First-principles data

compound	case	functional	remark	result
regular Ge-Ge bond plus O near the nitrided-GeO2-on-Ge(001) interface	1.1 Å on the germanium side of interface no. 2	r2SCAN	one site in one model; one charge is only metastable; the defect moves or rebonds away from this site; the same calculation in HSE06 missed its lab check	trap energy ET − EV for the +1/0 transition, referenced to the Ge valence band -1.29 eV
a Ge vacancy near the interface of HfO2 on Ge(001)	0.5 Å into the Ge from interface 1, the upper (001) face of Ge against HfO2, at a site bonded to 2 Ge + 2 O	r2SCAN	one site in one model; includes a wider rearrangement of the stack; the same calculation in HSE06 missed its lab check	trap energy ET − EV for the 0/-1 transition, referenced to the Ge valence band 0.20 eV
O vacancy decorated with 2 H atoms in the interfacial region of Al2O3 on Ge(001)	in amorphous Al2O3, 0.4 Å from interface 1, where the upper (001) face of Ge meets Al2O3	HSE06	one site in one model; the passivant doesn't stay bonded at the defect; includes a wider rearrangement of the stack; its rebonding leaves an atom further out short of a bond; this method missed its lab check	trap energy ET − EV for the +2/0 transition, referenced to the Ge valence band 0.03 eV